Computed values

Crystal & System & Functional & Remark & Arrhenius Ea of the reaction from the adsorbed state at 250 °C [eV] & log10(k/s⁻¹) from the adsorbed state at 250 °C & log10 of the reverse rate constant in s⁻¹ at 250 °C & log10 of the fraction of impinging molecules that react at 250 °C \\
\hline
SiOCH, modeled as methylated amorphous SiO2 with 2.8 Si-CH3 and 1.4 OH per nm² & reaction OH* + CF3C2H4SH → C3H4F3S* + H2O, at a gas pressure of 10 Pa, in a 1.45 nm² simulation cell & transition-state theory on HSE06-D3(BJ)//r2SCAN+rVV10 & r2SCAN+rVV10 missed its lab check on sticking probabilities; one patch of a glass that a learned potential made; the slab may have a lower form & 1.63 & -3.9 & 2.6 & -15.2 \\